Simulation summary

splitting of chemisorbed SiCl₂CH₃ into adsorbed SiClCH₃ and a chlorine adatom on Si-terminated NiSi₂(111) was studied in rev-vdW-DF2 (remark: this method missed its lab check), where its E_TS − E_IS, with the adsorbed reactant as initial state equals 0.86 eV.
interstitial B at the coincidence interface of Si-terminated CoSi2(111) with β-Si3N4(0001) (one solute atom per 0.49 nm², matched at 4:1 surface cells, rotated by 0°, Si3N4 strained by -1.2% and -1.2%) was studied in r2SCAN meta-GGA (remark: this method missed its lab check; an idealized interface, with no sites tried inside the Si3N4; the fracture surfaces are metastable), where its ΔW_sep per solute atom (Rice-Wang), solute on the CoSi₂ fracture surface, negative for embrittlement equals -0.56 eV and its areal change in work of separation caused by the solute (negative if embrittling), solute on the CoSi₂ fracture surface equals -0.18 J m⁻².
Within RPBE//rev-vdW-DF2, the reaction MoO2Br2(g) + 5/3 Si3H8(g) → MoSi2(s) + SiBr2(g) + 2 SiO(g) + 20/3 H2(g) (remark: this method missed its lab check, putting depositions too far uphill) is found to have a reaction energy from total electronic energies of 1.72 eV, a thermodynamic driving force as ΔG of reaction at 200 °C, each gas at 1 bar of -2.36 eV, a thermodynamic driving force as ΔG of reaction at 300 °C, each gas at 1 bar of -3.13 eV and a thermodynamic driving force as ΔG of reaction at 400 °C, each gas at 1 bar of -3.91 eV.
Within HSE06 on r2SCAN geometries, an O atom (bonded to 2 In, 1 Ga and 1 Zn at 1.87 to 2.37 Å) in amorphous oxide with a metal composition of In:Ga:Zn = 2:2:1 (undefected host, quenched structure no. 8) (remark: such values missed their lab check; a learned potential made the glass) is found to have a ¹⁷O QCC (C_Q) of 1.47 MHz.
an O vacancy in amorphous Ga-Zn oxide (Ga:Zn = 2:1) (mean over samples, Fermi level at the conduction band minimum, against ½O2) was studied in HSE06 hybrid DFT (remark: a learned potential made the glass; not checked against measurements), where its formation plus migration energy for long-range diffusion, from the lowest-energy site, charge state +2 equals 4.99 eV.
orthorhombic Hf₃AlN (Cmcm) (r2SCAN-relaxed structure, a < c < b) was studied in PBEsol + Boltzmann transport with a constant mean free path (remark: the same calculation in r2SCAN missed its lab check; so anisotropic that a polycrystal's value can lie far from the mean), where its effective carrier density derived from the magnitude of the averaged Hall coefficient at 295 K equals 2.07 ×10²² cm⁻³ and its μ_Hall/ℓ (T = 295 K, MFP ℓ in nm) equals 1.99 cm2/V·s.
The reaction HfCp2Me2 → Hf(C5H5)Me2* + C5H5* (HfCp2Me2 = bis(cyclopentadienyl)dimethylhafnium) on bare Cu(111) (0.88 nm² cell, gas at 10 Pa) was studied in transition-state theory on rev-vdW-DF2//r2SCAN+rVV10 (remark: this method missed its lab check on sticking probabilities; crowded by its periodic images; with estimated vibrations), where its lg(k/s⁻¹) for the reaction starting from the adsorbed state, 250 °C equals -1.5.
Within RPBE ΔSCF on r2SCAN+rVV10 geometries, a surface Co atom (bonded to 7 Si, and to In of the adsorbate; 0.6 Å below the adsorbate-free surface's top heavy atom) beside reacted InCl3 (split into Cl2In (on Co and Si) and Cl (on Co and Si)) on bare CoSi2(111), ending in a Si-Co-Si trilayer (coverage 0.91 per nm²) (remark: its lab check passed, but had no case like this; other products may be lower) is found to have a Co 2p3/2 BE shift from the substrate signal of -0.15 eV.
A complex of arsenic incorporated on the silicon sublattice and nitrogen incorporated on the oxygen sublattice in quartz (SiO₂) (P3₂21) (ground-state structure at each charge state q) was studied in r2SCAN meta-GGA (remark: the supercell may bias an open shell's anisotropy; not checked against measurements), where its minimum eigenvalue of the elastic dipole tensor P(q = +1), electron chemical potential at the VBM (positive for a defect that expands the host) equals -2.1 eV, its elastic dipole tensor, middle principal component, q = +1, E_F at VBM, positive if the defect expands the lattice equals -0.8 eV and its largest elastic dipole eigenvalue at charge +1, Fermi energy at the valence-band maximum (positive if the lattice expands) equals 0.8 eV.
Within RPBE//rev-vdW-DF2, adsorbed CH₂CHCH₂ on the (111) surface of molybdenum (1.2 nm² surface supercell) is found to have a mean formation energy per adsorbate at 5.8 per nm², against CH₄(g) and H₂(g) of 3.55 eV.
the gas-phase reaction TiCp(OMe)3 + SiH4 → TiCpH(OMe)2 + SiH3(OMe) was studied in transition-state theory on PBE0-D3(BJ) (remark: not checked against measurements; the saddle lies below the separated products), where its log10 of the pseudo-first-order rate constant in s⁻¹ at 100 Pa of co-reactant and 200 °C equals -3.9, its log10 of the pseudo-first-order rate constant in s⁻¹ at 100 Pa of co-reactant and 300 °C equals -3.0 and its log10 of the pseudo-first-order rate constant in s⁻¹ at 100 Pa of co-reactant and 400 °C equals -2.3.
the gas-phase reaction AlMe2(SMe) → AlMe2 + SMe was studied in a collision-limit estimate on r2SCAN-D4//PBE0-D3(BJ) (remark: not checked against measurements), where its log10 of the upper-bound first-order rate constant (s⁻¹) in the high-pressure limit at 200 °C equals -22.9, its log10 of the upper-bound first-order rate constant (s⁻¹) in the high-pressure limit at 300 °C equals -15.8 and its log10 of the upper-bound first-order rate constant (s⁻¹) in the high-pressure limit at 400 °C equals -10.9.
Within PBEsol ΔSCF on r2SCAN+rVV10 geometries, an Al atom (in AlCl2; bonded to 2 Cl, and to O and Ir of the surface) of reacted AlMeCl2 (split into AlCl2 (on Ir and O) and CH3 (on O)) on Ir(111), with a quarter layer of O in fcc hollows (2×2) (coverage 0.98 per nm²) (remark: not checked against measurements; other products may be lower) is found to have a core-level Al 2p3/2 binding-energy shift (relative to Al bonded to C and 2 Cl in gaseous AlMeCl2, after adding the adsorbate-free surface's work function) of -2.46 eV.
Within HSE06 on r2SCAN geometries, an O atom (bonded to 1 In and 3 Zn; 2.58 Å from the defect) at an O vacancy holding two H (charge 0; as two H on metals; the missing O was bonded to 4 In; nearest metals In at 2.1 Å, In at 2.2 Å, In at 2.2 Å, In at 2.3 Å and Zn at 3.5 Å) in amorphous In-Zn-O with In:Zn = 1:1 (remark: such values missed their lab check; a learned potential made the glass) is found to have a ¹⁷O QCC (C_Q) of -1.20 MHz.
An O atom (bonded to 4 In; 2.75 Å from the defect) at an O vacancy (charge 0; the missing O was bonded to 4 In; nearest metals In at 1.8 Å, In at 2.2 Å, In at 2.9 Å, In at 3.0 Å and In at 3.1 Å) in amorphous In2O3 was studied in HSE06 on r2SCAN geometries (remark: such values missed their lab check; a learned potential made the glass; it may ionize in a larger cell; includes a lasting rearrangement of the glass), where its ¹⁷O QCC (C_Q) equals -1.76 MHz.
Within a collision-limit estimate on r2SCAN-D4//PBE0-D3(BJ), the gas-phase reaction Mg(NCO)2 → Mg(NCO) + NCO (remark: not checked against measurements) is found to have a log10 of the upper-bound first-order rate constant (s⁻¹) in the high-pressure limit at 200 °C of -30.2, a log10 of the upper-bound first-order rate constant (s⁻¹) in the high-pressure limit at 300 °C of -21.7 and a log10 of the upper-bound first-order rate constant (s⁻¹) in the high-pressure limit at 400 °C of -15.7.